Simulation summary

Compound; Symmetry; System; Theory; Remark; Result
CdInSbTe; R3m, no. 160; at a temperature of 600 K; r²SCAN+rVV10; -; "frequency at 50% cumulative lattice thermal conductivity for 100 nm grains 37 cm^-1; frequency at 90% cumulative lattice thermal conductivity for 100 nm grains 83 cm^-1"
Sr4N2HBr; R-3m; at 300 K; r²SCAN; -; "frequency at 50% cumulative lattice thermal conductivity for 100 nm grains 77 cm^-1; frequency at 90% cumulative lattice thermal conductivity for 100 nm grains 150 cm^-1"
BiLiO2; Ibam, no. 72; holes; r²SCAN + spin-orbit coupling; -; "Seebeck coefficient at 900 K and a carrier concentration of 1e+18 cm⁻³ 728 μV K⁻¹; Seebeck coefficient at 900 K and a carrier concentration of 1e+19 cm⁻³ 530 μV K⁻¹; Seebeck coefficient at 900 K and a carrier concentration of 1e+20 cm⁻³ 332 μV K⁻¹; Seebeck coefficient at 900 K and a carrier concentration of 1e+21 cm⁻³ 142 μV K⁻¹"
BaBiNa; P-62m, no. 189; electron carriers; r²SCAN + spin-orbit coupling; The undoped crystal's own electrons and holes change the coefficient by 10 μV/K or more up to 10¹⁸ per cm³ at 900 K, and the second set's often at heavier doping and lower temperature too. Those values hang on the gap, and on giving electrons and holes the same relaxation time. r2SCAN usually makes a gap too narrow. HSE06 gives these bands a gap of 0.47 eV; "Seebeck coefficient at 900 K and a carrier concentration of 1e+18 cm⁻³ -326 μV K⁻¹; Seebeck coefficient at 900 K and a carrier concentration of 1e+19 cm⁻³ -297 μV K⁻¹; Seebeck coefficient at 900 K and a carrier concentration of 1e+20 cm⁻³ -166 μV K⁻¹"